Computed values

IrCdRbCl6 (space group P312) by r²SCAN+rVV10 → C11 42.6 GPa, C12 22.9 GPa, C13 15.2 GPa, C33 21.1 GPa, C44 9.3 GPa, C15 -4.4 GPa